DFT results

Crystal & Symmetry & System & Functional & Remark & E_ads(H) − E_ads(CO) (r²SCAN) [eV] \\
\hline
ZrPd₂Ge & P6₃/mmc & slab: large & r²SCAN & +0.75 eV and +1.83 eV on other faces & 1.61 \\
Cd₂Rh₃Ni & R-3m & - & r²SCAN & - & 1.55 \\
CuNiY & Pmma & - & r²SCAN & +1.50 eV on another face & 1.13 \\